hybrid DFT (HSE06) predicts that ordered Rb0.5K1.5In2PbSn in I4mm, #107 has a mixing enthalpy with respect to P4mm Rb2In2PbSn and P4mm K2In2PbSn of 1.197 meV atom⁻¹.